First-principles data

Calculations on the gas-phase dissociative electron attachment e⁻ + SiMe(OH)3 → SiMe(OH)2⁻ + OH with r²SCAN-D4//ωB97X-D3(BJ) (remark: not checked against measurements) yield a 0 K thermochemical threshold energy of 4.71 eV.
Calculations on the gas-phase dissociation HfCp2(NH2) → HfCp2 + NH2 with B2GP-PLYP-D3(BJ)//ωB97X-D3(BJ) (remark: not checked against measurements; a ground state's spin is unsure) yield a BDE at 0 K of 4.61 eV.
With r²SCAN+rVV10, we obtain for brookite TiO2 with 2 Dy for Ti and 1 O vacancy in 8 formula units (lowest arrangement found, stress-free) (remark: this method missed its lab check; the brookite cell is probably only metastable; the brookite cell is partly reconstructed; these methods wrongly put other TiO2 phases below rutile; the brookite cell's phonons weren't tested) a total energy with respect to the rutile phase of -78.5 meV per formula unit.
Calculations on a free-standing α-Al₂O₃(101̄0) slab (corundum, R3̄c) with 12 cation layers (indexed with a = 4.8 Å, b = 4.8 Å, c = 13.0 Å, coverage of 3 HCl per 62 Å² on each surface) with r²SCAN+rVV10 (remark: not checked against measurements) yield a mean bond distance from surface O to its 4 nearest-neighbor cations of 1.90 Å, an avg. Bader charge of surface O (CN = 4) of -1.68 e, an average bond length d_avg between surface OH and its 2 coordinating cations of 1.83 Å, an average Bader charge on surface OH groups coordinated to 2 metal atoms of -0.86 e, an average bond length d_avg between surface OH and its 3 coordinating cations of 1.97 Å and an average Bader charge on surface OH groups coordinated to 3 metal atoms of -0.88 e.
Calculations on subsurface interstitial P under the Al-terminated γ-TiAl(110) surface (indices of the four-atom cell, 1.5 P atoms/nm², most stable site 2.15 to 5 Å deep) with BEEF-vdW on rescaled rev-vdW-DF2 geometries (remark: the same calculation in rev-vdW-DF2 missed its lab check on pure metals; metastable, as a structure with a displaced host atom lies over 1 eV lower) yield an incorporation energy of P with μ_P = E(PH₃) − 3/2 E(H₂) (gas-phase molecules, negative when exothermic) of 1.12 eV and a ΔE relative to on-surface P of 2.53 eV.
With rev-vdW-DF2, we obtain for the band of the rock of CH3 bonded to C (mixed with the rock of CH2 bonded to C and N; the 3rd highest in wavenumber of 3 such; 2 modes per cell) at the reacting site after the step N-H* + Hf(NEtMe)4 → N-Hf(NEtMe)3* + HNEtMe on (0001)-oriented β-Si₃N₄ with 6.0 NH₂ and 6.0 NH surface species per nm² (1.5 nm² supercell) (remark: not checked against measurements; the product may have lower forms) an IR intensity per cell with the field normal to the surface of 12 km/mol.
With r²SCAN-D4//ωB97X-D3(BJ), we obtain for the reactant complex of the gas-phase ligand exchange IrF6 + BH3 → IrHF5 + BH2F (quartet) (remark: not checked against measurements; strong spin-orbit coupling is left out) an enthalpy relative to the separated reactants at 298 K of -44.4 kJ mol⁻¹.
Calculations on an interstitial rhodium atom (Rhᵢ) in Si-I (charge 0, spin 1/2, about C2v symmetry, nucleus: Si with 4 Si at 2.34 to 2.39 Å and 1 Rh at 2.50 Å, 2.5 Å from the atom with the most spin, mean of 2 alike) with r²SCAN on HSE06 geometries (remark: sensitive to the k-mesh; the isotropic part lacks core polarization) yield an A_iso(²⁹Si) of -17.7 MHz and an A_dip(²⁹Si) (A∥ = A_iso + 2A_dip) of -8.31 MHz.
With ωB97X-D3(BJ), we obtain for the initial complex of ScCl₃ with Si₂H₆ on the gas-phase ligand-exchange pathway to ScHCl₂ + SiH₃SiH₂Cl (spin-zero state) a molar entropy at 298 K and 1 bar referenced to the isolated reactants of -139.7 J/(mol K), a scandium–silicon interatomic distance for the additional bond joining the reactants of 3.16 Å, a Mayer bond order of the extra scandium–silicon bond connecting the two reactant fragments of 0.20 and a Hirshfeld charge of the first reactant fragment of -0.17 e.
Calculations on the dissociation of adsorbed SiH₄ into adsorbed SiH₃ and H on Br-precovered Mo(110) (6.2 Br atoms per nm²) (1.12 nm² surface supercell) with RPBE//rev-vdW-DF2 (remark: not checked against measurements; an adsorbed state may be short-lived; it may split as it lands) yield an energy of reaction with all species adsorbed separately of -0.80 eV.
Calculations on an O monovacancy close to the am-SiO₂/beta-Ga₂O₃(2̄01) heterointerface (1.0 Å into the β-Ga2O3 from interface 1, total charge 0, reaction: the O vacancy + H2 → 2 H on its cations) with r²SCAN + harmonic transition-state theory (remark: one path at one site in one model; only H's modes are counted; no tunnelling; not checked against measurements) yield a kH/kD for the forward reaction at 125 °C of 2.4, a kH/kD for the forward reaction at 400 °C of 2.2, a reverse-rate isotope ratio, H over D, at T = 125 °C of 1.9 and a reverse-rate isotope ratio, H over D, at T = 400 °C of 1.6.
With r2SCAN meta-GGA, we obtain for Ba in Cmcm (r2SCAN structure, axes a < c < b) (remark: the structure isn't fully relaxed; the lattice has imaginary phonons at 295 K in one or more functionals) an areal ballistic conductance for transport normal to the (111) plane of 0.237 ×10¹⁵ S/m².
Calculations on the inversion domain boundary of Holt's type on (10-10) in AlN in P63mc (after sliding sideways from the ideal structure, repeated every 30 Å) with r2SCAN meta-GGA (remark: not checked against measurements) yield a calculated band-gap shrinkage of 3.484 eV, a ΔE_VBM (E_VBM minus that of the perfect crystal) of 2.679 eV and a conduction band offset relative to the perfect crystal (positive upward) of -0.805 eV.
With PBEsol (partly with r²SCAN force constants) + T-matrix and Boltzmann transport, we obtain for an interstitial iron atom (Feᵢ) in cubic diamond (C) (1 × 10²⁰ cm⁻³ defects in the +1 charge state, 1 unpaired electron each, at 300 K in the relaxation time approximation, excluding scattering by free carriers) (remark: the same calculation in r2SCAN missed its lab check on dopants that give free carriers; leaves out scattering by the defect's spin or reorientation; from a small supercell, whose images affect the defect strongly) a 50% accumulation frequency of the lattice thermal conductivity of 3.7 THz and a phonon mean free path at 50% cumulative thermal conductivity of 1800 nm.
Calculations on interstitial B in RhSi in Pnma (another low site, B next to 3 Rh and 4 Si, 1.66 Å from the nearest ideal Rh site) with RPBE on rescaled r²SCAN geometries (remark: not checked against measurements) yield a ZPE-uncorrected site energy measured from the r2SCAN-preferred boron site (coordination of 4 Si and 5 Rh) of 0.15 eV.
With PBEsol ΔSCF on r²SCAN+rVV10 geometries, we obtain for a C atom (in C12H29HfN3; bonded to 3 H and C; one of 6 alike) of the adsorbed product of the step O-Hf(NEt2)3* + H → O-Hf(NEt2)2(NEtCHMe)* + H2 (earlier: Hf(NEt2)4 binds at O-H and loses NEt2 as HNEt2) on SiO₂(101) (α-cristobalite, single SiOH: 4.9 nm⁻²) (adsorption density 0.61 nm⁻²) (remark: its lab check passed, but had no case like this; the product may have lower forms) an EB(C 1s) (adsorbate-free surface E_vac = 0, calibrated to one experimental line) of 289.91 eV.
Calculations on the reaction H2O* + I* → HI* + OH* on W(110) with harmonic transition-state theory on r²SCAN+rVV10//rev-vdW-DF2 (remark: the same calculation in rev-vdW-DF2 missed its lab check on barriers) yield a common logarithm of the rate constant of the forward reaction in s⁻¹ per site, at 200 °C and unit coverages of -0.4, a common logarithm of the rate constant of the forward reaction in s⁻¹ per site, at 300 °C and unit coverages of 1.7, a common logarithm of the rate constant of the forward reaction in s⁻¹ per site, at 400 °C and unit coverages of 3.2 and a log10 of the reverse rate constant in s⁻¹ at 300 °C, per site at unit coverages of 11.2.
Calculations on gaseous MnBr(CO)4⁺ (cation of: bromotetracarbonylmanganese) with ωB97M-V//ωB97X-D3(BJ) yield a GS spin multiplicity of 6.
Calculations on the reaction IrCp(CO)2(g) + 4 AlH(CH3)2(g) → IrAl(s) + AlCp(g) + 2 Al(CH3)3(g) + 2 CO(g) + H2(g) + 2 CH4(g) with r²SCAN+rVV10//rev-vdW-DF2 (remark: this method missed its lab check, putting depositions too far uphill) yield an E_elec(products) − E_elec(reactants) of -3.24 eV, a reaction Gibbs energy at 200 °C with all gaseous species at partial pressures of 1 bar of -4.45 eV, a reaction Gibbs energy at 300 °C with all gaseous species at partial pressures of 1 bar of -4.72 eV and a reaction Gibbs energy at 400 °C with all gaseous species at partial pressures of 1 bar of -4.99 eV.
With PBE0-D3(BJ)//ωB97X-D3(BJ), we obtain for an intermediate of the gas-phase ligand exchange Ru(EtCp)(dmpd) + AlH3 → RuH(EtCp) + AlH2(dmpd) (singlet, with both the old and the new bonds; dmpd: 2,4-dimethylpentadienyl) (remark: not checked against measurements) an enthalpy relative to the separated reactants at 298 K of -126.8 kJ mol⁻¹.
Calculations on a freestanding (011)-oriented ZrO₂ thin film 8 cation layers thick, cut from the ferroelectric orthorhombic Pca2_1 phase (polar axis [001], coverage of 4 H₂O per 38 Å² on each face, with 1 H⁺ per 38 Å² shifted from the positive face to the negative face) with r²SCAN+rVV10 (remark: not checked against measurements) yield an average bond length of 3-fold coordinated O at the positive polar surface of 2.11 Å, a mean Bader charge qB of μ_3-O at the surface on the positive side of the polarization of -1.31 e, a mean M–(μ_1-OH) distance on the P+ side of 2.10 Å, a ⟨q_Bader⟩ for OH coordinated by 1 cation on the positive polar face of -0.68 e, a mean distance from OH to its 2 neighboring cations at the surface with positive polarization charge of 2.15 Å and an average net Bader charge of 2-fold cation-coordinated OH at the positive polar surface of -0.70 e.
Calculations on the open step along [1-100] on the (0001) surface of Co in P63/mmc (unreconstructed, one layer high, from the vicinal (1 1 -2 10) surface with terraces 6.1 Å wide, mean of two alternating steps, mean over the Co atoms with 10 neighbours within 2.92 Å) with GGA-PBEsol yield a displacement Δz from the ideal bulk site along the outward normal of the vicinal surface of 0.03 Å, an average relative bond-length change Δd/d_bulk of -0.4 %, a centroid of the occupied d-projected DOS with respect to EF of -2.09 eV and a local magnetic moment of 1.64 Bohr magnetons.
With r²SCAN-D4//ωB97X-D3(BJ), we obtain for the gas-phase electron-impact dissociative ionization e + GeH(OH)₃ → Ge(OH)₃⁺ + H + 2e (remark: not checked against measurements) a 0 K thermochemical threshold energy of 11.13 eV.
With rev-vdW-DF2//r²SCAN+rVV10, we obtain for C₂H₆ on the OH/H-terminated Si₀.₅Ge₀.₅(100) surface (OH on each dimer's Si, H on its Ge, on alternate sides of the row) (molecularly adsorbed at 0.82 per nm²) (remark: not checked against measurements; one random arrangement of the alloy) an adsorption energy E_ads (negative = exothermic) of -0.21 eV.
Calculations on the nearest metal to an H on metal at an O vacancy holding two H (charge +2) in amorphous InGaZnO₄ with HSE06 on r²SCAN geometries (remark: such values missed their lab check; a learned potential made the glass; some sites include a lasting rearrangement of the glass) yield a ⁶⁷Zn QCC magnitude (C_Q), avg. of 5 sites where the metal is Zn of 19.5 MHz, a lower end of the range of ⁶⁷Zn C_Q magnitudes across 5 sites occupied by zinc of 13.6 MHz, a ⁶⁷Zn NMR quadrupolar coupling magnitude abs(C_Q), highest of 5 Zn sites of 27.1 MHz, a SD (1σ) of abs(C_Q) for ⁶⁷Zn over 5 Zn sites of 5.0 MHz, an arithmetic mean of the unsigned ⁷¹Ga quadrupole couplings C_Q (eQV_zz/h) at 6 such gallium sites of 15.7 MHz and a magnitude of the weakest ⁷¹Ga NMR quadrupolar coupling C_Q among 6 such Ga sites of 9.2 MHz.
With HSE06 hybrid DFT, we obtain for an adatom of Si on free-standing monolayer 2H-WS2 (remark: such sites, shapes and spins missed their lab check) a height of the Si atom above the outermost atomic plane (q = +1) of 1.73 Å, a net Bader charge of Si in the +1 charge state of 0.87 e, a N_↑ − N_↓ (q = 0) of 2 Bohr magnetons, a distance from Si to the nearest S atom, charge state q = 0 of 2.22 Å, a height of the Si atom above the outermost atomic plane (q = 0) of 2.22 Å and a net Bader charge of Si in the 0 charge state of 0.41 e.
Calculations on thermal ALD of Al3Sc on Al/Sc-terminated Al3Sc(111) from Sc(MeCp)3, then Al(CH3)3 (doses: 10 Pa for 2 s then 100 Pa for 10 s, with 5 s purges) with a mean-field microkinetic model on rev-vdW-DF2 (worse than guessing on published processes) (remark: this model missed its lab check; growth from the precursor alone may be false; the precursor already loosens a ligand as it lands; the model has no sink for the precursor's carbon, so any that stays limits growth; the cycles deposit an excess of the co-reactant's metal, with solid C favoured; the co-reactant alone keeps depositing its own metal) yield a net number of Al atoms deposited per unit area per cycle at 400 °C of 3.1 atoms/nm² and a net number of Sc atoms deposited per unit area per cycle at 400 °C of 0.00 atoms/nm².
Calculations on the reaction BuPO3H2 → O2P(OH)Bu* + H* (by O-H scission; BuPO3H2 = butylphosphonic acid) on amorphous-like RuO₂ layer on Ru(0001) with 3.8 surface OH per nm² (modelling Ru's native oxide) (1.57 nm² surface unit cell) with r²SCAN+rVV10 (remark: one patch of a glass that a learned potential made) yield a r(H–O) for the bond formed, product structure of 1.01 Å.
Calculations on the reaction Al(iPr-amd)Cl2* → AlCl2* + iPr-amd* on Al-terminated θ-CuAl2(001) (iPr-amd: N,N'-diisopropylacetamidinate) with optB88-vdW//rev-vdW-DF2 (remark: the same calculation in rev-vdW-DF2 missed its lab check) yield an activation energy from the adsorbed reactant of 0.85 eV and a transition-state energy referenced to the vapor-phase reactant of -0.52 eV.
With transition-state theory with Eckart tunneling on PBE0-D3(BJ)//ωB97X-D3(BJ), we obtain for the gas-phase conversion of SiHCl₃ to SiH₃SiCl₃ via silylation by SiH₄ with release of H₂ (remark: not checked against measurements) a log10 rate constant (cm3 molecule-1 s-1, 100 °C, high-P limit) of -49.3, a log10 rate constant (cm3 molecule-1 s-1, 200 °C, high-P limit) of -41.8, a log10 rate constant (cm3 molecule-1 s-1, 300 °C, high-P limit) of -36.8 and a log10 rate constant (cm3 molecule-1 s-1, 400 °C, high-P limit) of -33.3.
With GGA-PBEsol, we obtain for O-deficient orthorhombic Pca2_1 HfO₂ with uncompensated vacancies on 3.12% of the O sites (fully relaxed Hf₃₂O₆₂ supercell) (remark: not checked against measurements) a unit-cell parameter a of 5.227 Å, a cell parameter b of 5.014 Å and a cell parameter c of 5.022 Å.
Calculations on an O atom (neighbours Ga at 1.88 Å (which has 4 O), Zn at 2.01 Å (4 O), In at 2.16 Å (5 O), In at 2.49 Å (7 O)) in a-InGaZnO (In:Ga:Zn = 1:2:1) (no defects, quench #2, broadening = 1 eV, energy calibrated to expt. ZnO peak) with LAK with a full core hole on r²SCAN geometries (remark: not checked against measurements; a learned potential made the glass) yield a cross section at the 1st of 2 maxima in the O K-edge NEXAFS spectrum of 1.31 Mb and an oxygen K-edge photoabsorption cross section at peak 2 of 2 of 0.34 Mb.